First-principles data

SrCaSc2P2O2 [Pm] | HSE | average distance from Sr to its 2 nearest neighbors: 2.514 angstrom | average distance from Ca to its 2 nearest neighbors: 2.461 angstrom